at 0 K, r2SCAN+rVV10 run on CsNaCdSe2 (I-4m2) finished: largest clamped electro-optic coefficient = 2.65 pm/V, maximum n³r (clamped) = 29.1 pm/V, clamped n³r/ε in the optimal direction (ε parallel to the applied field) = 3.64 pm/V
at 0 K, LDA run on LiSrIrH6 (F-43m) finished: largest clamped electro-optic coefficient = 2.83 pm/V, maximum n³r (clamped) = 24.6 pm/V, highest ratio of constant-strain n³r to relative permittivity along the field = 1.66 pm/V
at 0 K, r2SCAN run on Rb2MoO6Se (R3m, #160) finished: largest clamped electro-optic coefficient = 21.21 pm/V, n³r^S in the optimum orientation = 137.1 pm/V, highest ratio of constant-strain n³r to relative permittivity along the field = 10.27 pm/V
at 0 K, LDA run on NbKSiO5 (P41, #76) finished: largest clamped electro-optic coefficient = 13.20 pm/V, maximum n³r (clamped) = 100.6 pm/V, highest ratio of constant-strain n³r to relative permittivity along the field = 4.34 pm/V
at 0 K, r2SCAN run on TaSrKO4 (I4mm, #107) finished: largest clamped electro-optic coefficient = 6.90 pm/V, n³r^S in the optimum orientation = 51.4 pm/V, highest ratio of constant-strain n³r to relative permittivity along the field = 3.13 pm/V
at 0 K, r2SCAN+rVV10 run on HgCdSiTe4 (Pc) finished: largest clamped electro-optic coefficient = 8.20 pm/V, n³r^S in the optimum orientation = 245.2 pm/V, highest ratio of constant-strain n³r to relative permittivity along the field = 18.32 pm/V
at 0 K, r2SCAN run on WRbO3F (Cm, #8) finished: largest clamped electro-optic coefficient = 62.38 pm/V, n³r^S in the optimum orientation = 489.1 pm/V, highest ratio of constant-strain n³r to relative permittivity along the field = 18.21 pm/V
at 0 K, r2SCAN run on BaIrTlH6 (F-43m) finished: largest clamped electro-optic coefficient = 10.02 pm/V, maximum n³r (clamped) = 95.4 pm/V, clamped n³r/ε in the optimal direction (ε parallel to the applied field) = 7.67 pm/V
at 0 K, r2SCAN run on GaLaPbS4 (P21, #4) finished: largest clamped electro-optic coefficient = 6.45 pm/V, n³r^S in the optimum orientation = 96.6 pm/V, highest ratio of constant-strain n³r to relative permittivity along the field = 6.07 pm/V
at 0 K, r2SCAN+rVV10 run on LiWO3(OH)·H2O (P21) finished: largest clamped electro-optic coefficient = 32.78 pm/V, n³r^S in the optimum orientation = 265.5 pm/V, highest ratio of constant-strain n³r to relative permittivity along the field = 13.94 pm/V
at 0 K, r2SCAN run on W3VKO12 (P1, #1) finished: largest clamped electro-optic coefficient = 26.84 pm/V, n³r^S in the optimum orientation = 267.9 pm/V, highest ratio of constant-strain n³r to relative permittivity along the field = 8.45 pm/V
at 0 K, r2SCAN run on VO2F (vanadium dioxide fluoride) (Cc, #9) finished: largest clamped electro-optic coefficient = 26.11 pm/V, n³r^S in the optimum orientation = 252.6 pm/V, highest ratio of constant-strain n³r to relative permittivity along the field = 24.92 pm/V
at 0 K, the Pockels tensor run on laurionite (lead chloride hydroxide) finished: largest clamped electro-optic coefficient = 0.00 pm/V, clamped n³r/ε in the optimal direction (ε parallel to the applied field) = 0.00 pm/V, maximum n³r (clamped) = 0.00 pm/V
at 0 K, r2SCAN+rVV10 run on InAgSiTe4 (I-4, #82) finished: largest clamped electro-optic coefficient = 7.41 pm/V, maximum n³r (clamped) = 221.3 pm/V, clamped n³r/ε in the optimal direction (ε parallel to the applied field) = 18.72 pm/V
at 0 K, r2SCAN+rVV10 run on TlNa2As5S9 (P1, #1) finished: largest clamped electro-optic coefficient = 7.18 pm/V, maximum n³r (clamped) = 135.8 pm/V, clamped n³r/ε in the optimal direction (ε parallel to the applied field) = 12.54 pm/V
at 0 K, r2SCAN run on MgAsH (Ama2) finished: largest clamped electro-optic coefficient = 1.08 pm/V, maximum n³r (clamped) = 14.4 pm/V, clamped n³r/ε in the optimal direction (ε parallel to the applied field) = 1.51 pm/V
at 0 K, r2SCAN+rVV10 run on LiInSiTe4 (I-4) finished: largest clamped electro-optic coefficient = 7.77 pm/V, maximum n³r (clamped) = 171.8 pm/V, clamped n³r/ε in the optimal direction (ε parallel to the applied field) = 16.88 pm/V
at 0 K, r2SCAN run on NaHSe (sodium hydroselenide) (R3m, #160) finished: largest clamped electro-optic coefficient = 3.58 pm/V, maximum n³r (clamped) = 23.9 pm/V, clamped n³r/ε in the optimal direction (ε parallel to the applied field) = 3.35 pm/V
at 0 K, the Pockels tensor run on Ta2O3Cl4 (Pnma) finished: largest clamped electro-optic coefficient = 0.00 pm/V, clamped n³r/ε in the optimal direction (ε parallel to the applied field) = 0.00 pm/V, maximum n³r (clamped) = 0.00 pm/V
at 0 K, PBEsol run on RaNH (I4mm, #107) finished: largest clamped electro-optic coefficient = 17.96 pm/V, maximum n³r (clamped) = 211.9 pm/V, highest ratio of constant-strain n³r to relative permittivity along the field = 9.95 pm/V
at 0 K, r2SCAN+rVV10 run on TiNa2S3 (Imm2, #44) finished: largest clamped electro-optic coefficient = 14.79 pm/V, n³r^S in the optimum orientation = 234.0 pm/V, highest ratio of constant-strain n³r to relative permittivity along the field = 13.38 pm/V
at 0 K, r2SCAN run on LiGeBr3 (Pna21) finished: largest clamped electro-optic coefficient = 8.86 pm/V, maximum n³r (clamped) = 53.3 pm/V, clamped n³r/ε in the optimal direction (ε parallel to the applied field) = 7.07 pm/V
at 0 K, the Pockels tensor run on BiCaNaSe3 (C2/m, #12) finished: largest clamped electro-optic coefficient = 0.00 pm/V, clamped n³r/ε in the optimal direction (ε parallel to the applied field) = 0.00 pm/V, maximum n³r (clamped) = 0.00 pm/V
at 0 K, r2SCAN+rVV10 run on Na3VSe3S (R3c) finished: largest clamped electro-optic coefficient = 12.70 pm/V, maximum n³r (clamped) = 189.0 pm/V, clamped n³r/ε in the optimal direction (ε parallel to the applied field) = 17.84 pm/V